First-principles data

compound	space group	case	theory	vacuum work function [eV]
LiNiAl2	P63/mmc	(10-10) surface, no spin	DFT-r2SCAN	3.4
ErAl$_3$Ge$_3$	R-3, No. 148	(10-11) surface plane	DFT-r2SCAN	4.3
K$_2$PdHg$_2$	Cmce, No. 64	(101) surface plane	r²SCAN+rVV10	2.4
TiBeSi	Pnma, No. 62	(010) surface plane	DFT-r2SCAN	4.4
CoRuP2	Pmn21	(120) surface, no spin	DFT-r2SCAN	5.1
Y2GaSn	P21/m	(111) surface	DFT-r2SCAN	3.8
Ti$_3$N	R-3c, No. 167	(01-12) surface plane	DFT-r2SCAN	3.9
LiRh$_2$Al	Fm-3m, No. 225	(210) surface plane	DFT-r2SCAN	4.0
Ti$_7$WRu$_6$	R-3, No. 148	(01-12) surface plane	DFT-r2SCAN	3.9
AcSn$_3$	P6$_3$/mmc, No. 194	(10-12) surface plane	DFT-r2SCAN	3.5
La2SiC	P21/m	(100) surface	DFT-r2SCAN	1.8
NiIrSb$_2$	Pnnm, No. 58	(011) surface plane, no spin	r²SCAN+rVV10	4.8
BaIr2P2	C2/c	(11-1) surface	DFT-r2SCAN	2.6
Mn$_2$Co$_2$Ni$_2$SnGe	P-4m2, No. 115	(112) surface plane	DFT-r2SCAN	4.6
Cs2Cu7Sb2	P321	(0001) surface	r²SCAN+rVV10	2.3
K3NaO	Pm-3m	(211) surface	DFT-r2SCAN	2.1